crystal; space group; system; theory; remark; result; experiment
rhombohedral lanthanum oxide; R-3c; (0001) surface plane, 5.1 Å film; HSE06; -; calculated smallest direct gap 3.343 eV; La2O3 (C-form, Ia-3): optical gap 5.6 eV (film, onset of strong absorption, UV absorption edge)
orthorhombic Ca1 Ni2 O5; Pmmn; (100) surface plane, 8.9 Å film; PBEsol; doubtful: the cells may be in different spin or electronic states, so their differences needn't come from the stated change; "density of states within about 0.2 eV of the Fermi level 0.435 states/eV per atom; spin polarisation near the Fermi level -17.46 %; largest spin moment on one atom 0.567 μB"; -